Computed values

Task: estimate the ωB97M(2)//PBE0-D3(BJ) result for the gas-phase reaction ZnH(OEt) → ZnH2 + MeCHO (remark: not checked against measurements).
Answer: enthalpy of activation, ΔH‡, at T = 298 K for one step 142.6 kJ/mol